DFT results

SrEu2Cl6 in P-62m | r2SCAN meta-GGA | mass per unit volume 4.44 g/cm^3 | formation energy with respect to competing phases 14 meV atom⁻¹ | cohesion energy 4.32 eV/atom
K8Cu2Mo3O16 in P1 | r2SCAN meta-GGA | mass per unit volume 2.98 g/cm^3 | formation energy with respect to competing phases 49 meV atom⁻¹ | cohesion energy 4.58 eV/atom
LiEu4MgN2 in R-3m | r2SCAN meta-GGA | mass per unit volume 5.54 g/cm^3 | formation energy with respect to competing phases 34 meV atom⁻¹ | cohesion energy 3.36 eV/atom | Fermi-level density of states 0.99 per eV per atom
K2O2 in Cmce | r2SCAN+rVV10 | mass per unit volume 2.48 g/cm^3 | cohesion energy 3.11 eV/atom [measured: density 2.4 g/cm³]